[PW91] orthorhombic TiSi (#65), (010) surface plane, 10.3 Å thick (remark: doubtful: it includes the strain energy of another functional's geometry): surface energy per unit area = 1.09 J m-2
[EAM (force field)] trigonal MoW2 (#164), (10-10) surface plane, 7.7 Å thick: surface energy per unit area = 2.99 J m-2
[DFT-PBEsol] rhombohedral Al3Ni (#166), (11-20) surface plane, 5.7 Å thick: surface energy per unit area = 1.43 J m-2
[DFT-PBEsol] orthorhombic Bi2Ca (#63), (110) surface plane, 9.1 Å thick: surface energy per unit area = 0.61 J m-2
[MS2] Hf (P6/mmm), (0001) surface, 16.2 Å film (remark: doubtful: it includes the strain energy of another functional's geometry): surface energy per unit area = 1.91 J m-2
[DFT-PBEsol] tetragonal PbMg (#123), (110) surface plane, 10.4 Å thick (remark: doubtful: it includes the strain energy of another functional's geometry): surface energy per unit area = 0.53 J m-2
[SevenNet-0 (machine-learned potential)] cubic NbO (#221), (110) surface plane, 10.9 Å thick: surface energy per unit area = 1.56 J m-2
[bond-order (force field)] trigonal ZnCd2Te3 (#156), (11-20) surface plane, 9.2 Å thick: surface energy per unit area = 0.60 J m-2